DFT results

In2Se2S (space group Cc) was studied in r²SCAN, where its magnetic moment per atom equals 0.00 μ_B/atom.
rock-salt dysprosium antimonide was studied in r²SCAN, where its theoretical density equals 7.98 g/cc and its DOS(E_F) equals 0.112 per eV per atom.
Within r2SCAN, harmonic, epsilon-Ti2N (space group P42/mnm) is found to have a lowest zone-centre optical mode frequency calculated with r2SCAN (negative if imaginary) of 78 cm-1, a highest Γ-point phonon frequency without LO-TO splitting (r2SCAN) of 642 cm-1, a lowest phonon frequency at cell-doubling wave vectors from r2SCAN (negative values denote imaginary modes) of 143 cm-1, a largest imaginary phonon frequency (r2SCAN, given as negative, 0 if none) of 0 cm-1, a maximum phonon frequency (r2SCAN) of 642 cm-1 and a mean vibrational frequency from the r²SCAN functional of 360 cm-1.
Cs2BiSb2 (space group Fmmm) was studied in r2SCAN+rVV10, where its computed bandgap energy equals 0.33 eV.
Within r²SCAN, TaPt₆Zn (space group P4/mmm, #123) is found to have a volume of 15.2 A^3/atom.
A dilute Sb solute in Ta4C2N (space group R-3m) was studied in r²SCAN, where its Sb solution enthalpy equals 3.59 eV, its solution energy of Sb at the solubility limit equals 3.59 eV and its relaxation volume of the Sb solute equals 3.8 Å³.
Within r2SCAN with the RPA's correction, a neutral vacant O site in VMo₂O₆ (space group P4₂/mnm, #136) is found to have an O vacancy formation energy with RPA correction of 5.43 eV.
The (110) face of MnAu₈ (space group I4/mmm, #139) was studied in r²SCAN, where its adsorption energy E_ads of H at the r2SCAN level equals 0.11 eV, its adsorption energy E_ads of N at the r2SCAN level equals 2.38 eV and its hydrogen adsorption energy minus nitrogen adsorption energy with the r2SCAN meta-GGA functional equals -2.269 eV.
SD-Li₂PO₂N was studied in r2SCAN+rVV10, where its elastic shear modulus equals 64 GPa and its Young's modulus equals 157 GPa.
GdIBr2 (space group C2/m) was studied in r2SCAN+rVV10, where its theoretical density equals 4.82 g/cc, its energy relative to competing phases equals 21 meV per atom and its cohesive energy of the solid equals 4.10 eV/atom.
Within r²SCAN, LuCuIn (space group P6̄2m, #189) is found to have a bulk modulus B of 90 GPa.
Hf2Pd2In (space group P4/mbm) was studied in r²SCAN, where its magnetic moment per atom equals 0.00 μ_B/atom.